First-principles data

r²SCAN with semicore states predicts that an In atom (bonded to 4 O at 2.05 to 2.10 Å) in amorphous InGaZnO4 of low density (5.24 g/cm³) (defect-free, quenched sample 5) (remark: such values missed their lab check, which had only other elements; a learned potential made the glass) has a quadrupole coupling C_Q of ¹¹⁵In of 344 MHz.